Relaxed structures from a DFT study of Ge on Y's site next to Zr on Y's site in Y2O3 (Ia-3); on the Y site with 6 O at a mean 2.28 Å and the Y site with 6 O at a mean 2.28 Å

They can include metastable forms, forms that only their symmetry keeps from distorting, and reference structures, such as a clean host or a free molecule. Many lattices were held, and may come from another functional. Learned potentials proposed many of the starting structures, and made any amorphous part.

A supercell with the defect (1 Ge, 96 O, 62 Y and 1 Zr atoms, charge +1, net moment 1 μB), relaxed in HSE06:
160
Lattice="0 -10.6089 -10.6089 -10.6089 10.6089 0 10.6089 0 -10.6089" pbc="T T T"
O 6.793 -6.685 -20.175
O 9.599 -9.19 -19.842
O 1.311 -0.937 -19.77
Y 7.608 -5.297 -18.566
Y -2.295 -0.004 -18.564
Y 5.294 -2.642 -18.239
Y 0.008 2.658 -18.21
O 9.228 -6.338 -17.394
O 3.927 -4.255 -17.408
O 1.381 1.052 -17.396
O 6.351 -6.788 -17.292
O 1.04 -3.809 -17.3
O -1.045 -1.491 -17.305
O 6.788 -3.912 -16.962
O 3.807 -1.375 -16.989
O -1.498 1.383 -16.958
Y 7.954 -7.605 -15.914
Y 0.009 -5.321 -15.898
Y 5.304 -5.301 -15.918
Y 2.65 -3 -15.916
Y -2.638 -2.33 -15.919
Y 0 -0.001 -15.908
Y 2.652 2.305 -15.906
O 3.826 -6.729 -14.859
O -1.484 -3.943 -14.866
O 1.488 -1.383 -14.87
O -3.858 1.375 -14.874
O 9.127 -3.902 -14.849
O -4.255 -1.507 -14.553
O 4.258 -3.828 -14.536
O 6.367 -1.495 -14.532
O 1.041 1.487 -14.53
O -1.047 3.825 -14.531
O 3.85 -9.723 -14.415
O 6.675 -6.361 -14.41
O 1.387 -4.266 -14.422
O -1.387 -1.054 -14.427
O 3.929 1.039 -14.423
Y 5.306 -7.947 -13.601
Y 0.001 -2.661 -13.609
Y -2.288 -5.334 -13.251
Y 3 -5.32 -13.255
Y -3.014 -0.009 -13.273
Y 2.303 -0.002 -13.261
Y 7.61 -0.025 -13.255
Y -2.305 5.306 -13.26
Y 0.039 -8.021 -12.852
Y -5.306 -2.679 -12.948
Y 5.299 -2.66 -12.914
Y -0.003 2.651 -12.914
O -6.853 -1.001 -12.326
O 1.392 -6.377 -12.09
O -3.93 -4.262 -12.111
O 6.687 -4.258 -12.094
O 3.924 -1.045 -12.099
O -1.393 1.039 -12.107
O 1.379 4.267 -12.104
O 4.266 -6.806 -11.981
O -1.051 -3.826 -11.987
O 1.04 -1.491 -11.991
O -4.27 1.486 -12.002
O 6.38 1.485 -11.988
O 4.26 3.825 -11.989
O -1.051 6.78 -11.998
O 3.812 -3.932 -11.655
O -3.888 -1.379 -11.667
O 6.785 -1.388 -11.653
O 1.485 1.384 -11.652
O -1.478 -6.729 -11.64
O -1.488 3.924 -11.648
O 1.228 -9.151 -11.234
Y -8.036 -2.261 -10.655
Zr -0.005 -10.596 -10.603
Y 2.635 -7.591 -10.556
Y -5.313 -5.292 -10.609
Y -0.004 -5.306 -10.6
Y -2.663 -2.995 -10.615
Y 2.65 -2.306 -10.613
Y -5.319 0.042 -10.616
Y -0.001 0 -10.615
Y 5.303 -0.004 -10.608
Y -2.65 2.3 -10.615
Y 7.958 2.286 -10.586
Y 2.652 3.004 -10.611
Y -5.302 5.301 -10.607
Y -0.002 5.307 -10.613
Y -2.649 7.616 -10.619
O 1.486 -3.915 -9.557
O -1.499 -1.377 -9.566
O -6.776 1.397 -9.564
O 3.818 1.385 -9.563
O -3.811 3.916 -9.563
O 1.491 6.728 -9.573
O -1.457 9.278 -9.608
O -6.402 -1.478 -9.301
O 1.033 -6.748 -9.185
O -4.265 -3.805 -9.236
O 4.263 -1.492 -9.233
O -1.051 1.494 -9.225
O 1.044 3.832 -9.233
O -4.247 6.79 -9.234
O -1.388 -4.249 -9.122
O 1.38 -1.037 -9.125
O -3.935 1.02 -9.146
O 6.688 1.046 -9.107
O -6.684 4.271 -9.092
O 3.921 4.268 -9.122
O -1.374 6.374 -9.119
Y 0.003 -2.643 -8.304
Y -5.295 2.657 -8.3
Y 5.302 2.66 -8.302
Y -0.003 7.97 -8.315
Y -7.62 0.029 -7.969
Y -2.294 -0.002 -7.954
Y 3.003 -0.003 -7.966
Y -2.985 5.297 -7.958
Y 2.304 5.323 -7.965
Y 2.297 -5.288 -7.938
Y 0.005 2.658 -7.618
Y -5.299 7.936 -7.624
O -3.921 -1.044 -6.805
O 1.385 1.039 -6.79
O -1.368 4.251 -6.79
O -6.679 6.352 -6.773
O -3.919 9.54 -6.809
O 1.06 -3.779 -6.658
O -1.013 -1.468 -6.669
O -6.351 1.489 -6.689
O 4.267 1.485 -6.669
O -4.239 3.8 -6.683
O 3.816 -1.39 -6.364
O 1.504 3.925 -6.362
O -3.808 6.669 -6.357
O -1.459 1.374 -6.327
O -9.126 3.935 -6.326
Y -5.276 10.573 -5.355
Y -0.001 -5.282 -5.289
Y -2.637 -2.301 -5.31
Y -5.304 -0.002 -5.308
Y 0.012 0.058 -5.274
Y 2.631 2.312 -5.321
Y -2.635 2.994 -5.287
Y -5.287 5.279 -5.308
Y -7.905 7.601 -5.293
O -3.804 1.366 -4.255
O -6.79 3.918 -4.254
O 1.765 -1.261 -4.043
O 1.055 1.541 -3.931
O -1.031 3.79 -3.896
O -6.328 6.765 -3.933
O -1.333 -1.034 -3.817
O -3.914 4.245 -3.811
O -9.223 6.42 -3.793
Y -5.298 2.646 -2.995
Y -0.006 -2.62 -2.931
Ge 2.577 -0.071 -2.877
Y -7.61 5.303 -2.653
O -1.351 0.912 -1.393
O -9.827 9.127 -1.184
O -6.813 6.731 -1.058
